First-principles data

HSE06 gives monoclinic RhH2Cl6 [C2/c, No. 15] a theoretical minimum direct band gap of 1.25 eV.
HSE06 gives cubic Pr2Pd2O7 [Fd-3m, No. 227] (remark: 4f levels left out) a theoretical minimum direct band gap of 2.62 eV.
r2SCAN gives Cu2ZnF8 [P21/c] a slope of E_g versus pressure of -58.3 meV/GPa, a theoretical hydrostatic deformation potential of the gap (dE_g/dlnV) of 2.36 eV, a theoretical logarithmic volume derivative of the minimum direct bandgap of 2.39 eV and a hydrostatic bulk modulus of 40.4 GPa.
r2SCAN gives CsBe2PuF8 [R32] a site-projected magnetic moment of Pu of 4.40 μ_B.
r2SCAN predicts that orthorhombic Ca3Zn4Ga4 [Immm, No. 71] has a Ca 3d PDOS at E_F (states/eV/Ca atom) of 0.41, a Zn 3d PDOS at E_F (states/eV/Zn atom) of 0.012, a Ga 4s PDOS at E_F (states/eV/Ga atom) of 0.026 and a Ga 4p PDOS at E_F (states/eV/Ga atom) of 0.58.
r²SCAN+rVV10 gives CsCuRhBr6 [C2] a net magnetization of 0.039 T.
r2SCAN predicts that MoNi12Ga3 [P4/mmm] has a ρλ along the worst axis of 66.7 ×10⁻¹⁶ Ω m² and a spin polarization P of the electric current of 17 %.
r2SCAN gives Hf3Co2Rh [Cmmm] a site-projected magnetic moment of Co of 1.55 μ_B and a site-projected magnetic moment of Rh of 0.22 μ_B.